compound; symmetry; functional; remark; ΔH_f [eV per atom]; observed
Al2Ga4Se3S3; #8; PBEsol+D3(BJ); doubtful: it includes the strain energy of another functional's geometry; -0.67; -
ZrP2S6; #84; BLYP; doubtful: it includes the strain energy of another functional's geometry; -0.64; -
Ga2AlPAs2; #5; PBEsol; -; -0.38; -
hexagonal WN; #187; PBE; -; -0.08; formation enthalpy -24.5 kJ/mol, or -0.127 eV/atom (δ, WC-type, 298 K)
ScAl2InO6; Cm; LDA; -; -2.98; -
α-SnO; #129; r2SCAN+rVV10; -; -1.45; formation enthalpy -286 kJ/mol (tetragonal)
Na6B2Se5S; #1; PBEsol; -; -0.80; -
ordered Sr0.5Ca0.5; #123; PET-OMat-S (machine-learned potential); -; 0.02; -